Calculated properties

ordered Hf0.5Zr0.5O2 (Pc, monoclinic), oxygen-site carbon adjacent to zirconium-site yttrium, polar orthorhombic phase, Hf and Zr in alternate (001) planes, charge -1, at a 4-fold site of O, C1 symmetry | HSE06 at r2SCAN's lattice | d(C–O) at the defect 1.562 Å